Q: What does PBEsol give for the (100) surface plane of SrHfIr₂Al intermetallic [I4̄m2, tetragonal] (4.2 Å film)?
A: The work function φ is 3.35 eV.